rVV10 predicts that WCl4 (tungsten(IV) chloride) (space group C2/m, #12) has a m_spin(W) of 0.00 μB.
B3LYP gives monoclinic tungsten(IV) oxide a m_spin(W) of 0.00 μB.
HSE06 hybrid DFT gives monoclinic purple tungsten oxide a m_spin(W) of 0.07 μB.